Simulation summary

compound  space group  theory  remark  result
orthorhombic BaCa10Mg2  Fmmm  r²SCAN  -  barium 5d density of states at the Fermi energy per eV per barium atom 1.32; calcium 3d density of states at the Fermi energy per eV per calcium atom 0.84
orthorhombic AcCoSn2  Cmcm  r²SCAN  -  net magnetization 0.00 Bohr magnetons per atom
monoclinic ordered Rb0.5K0.5O2  C2/m  r²SCAN  -  me* along [10−1] 0.95 m0; me* along [101] 2.3 m0; effective mass of electrons along the crystallographic b axis 4.3 m0
cubic Al5Er3O12  Ia-3d  HSE  4f levels left out  calculated band gap Eg 6.45 eV